crystal, symmetry, case, method, remark, result
BiSb2ScSe6, -, "Mn-on-Sc substitution (Mn(Sc)) in a sheet, 1 of 4 replaced", DFT (r2SCAN), -, total spin magnetic moment of the cell 4 μB; maximum local spin moment 3.944 μB
orthorhombic HfO8Sn3, "C222, no. 21", "vanadium-on-Sn substitution (site 2 of 2), 1 of 12 replaced", DFT (r2SCAN), -, total spin magnetic moment of the cell 1 μB; maximum local spin moment 0.807 μB
InAl3P2As2, Pm, "Si substituting for P (next to 3 Al and 1 In), under +2.4% of biaxial strain in the (001) plane ({0001} on the underlying hexagonal axes), 1 in 8", DFT (PBE), "doubtful: the moment doesn't fit the electron count, so bands are partly filled on this k-mesh", total spin magnetic moment of the cell 0.554 μB; maximum local spin moment 0.060 μB
PbFCl-type BaClF, -, "Te-on-Cl substitution (Te(Cl)), 1 of 8 replaced", DFT (PBE), -, total spin magnetic moment of the cell 1 μB
tetragonal HfO6Sr2Ti, "I4/m, no. 87", "neutral vacancy on the O sublattice (V(O)) (4-fold site), 30-atom host supercell", DFT (PBEsol), doubtful, total spin magnetic moment of the cell 0.428 μB; maximum local spin moment 0.066 μB
orthorhombic ordered W0.25Mo0.75S2, "Pmm2, no. 25", "neutral vacancy on the Mo sublattice (V(Mo)) (site 3 of 3), 24-atom host supercell", PBE+D3(BJ), "doubtful: the moment doesn't fit the electron count, so bands are partly filled on this k-mesh", total spin magnetic moment of the cell 1.811 μB; maximum local spin moment 0.245 μB
tetragonal HfO8TiZr2, "I-4, no. 82", "neutral Cu interstitial (Cu(i)), 24-atom host supercell", DFT (PBEsol), -, total spin magnetic moment of the cell 1 μB; maximum local spin moment 0.409 μB
MgF2, Imma, "Bi substituting for Mg, 1 in 8", DFT (PBEsol), -, total spin magnetic moment of the cell 1 μB; maximum local spin moment 0.323 μB